Simulation summary

Q: What does HISS give for O-site Cl in amorphous In-Zn mixed oxide ([In]:[Zn] = 1:2) (remark: a learned potential made the glass; not checked against measurements; the sites that gave a value needn't be typical; some of the neutral vacancies are shallow in r2SCAN, and may ionise in a larger cell)?
A: The standard deviation over sites of the Fermi level, counted upwards from the conduction band minimum, at which the ion takes two electrons and parts into a neutral O vacancy and a distant ion (charge +1) is 0.20 eV.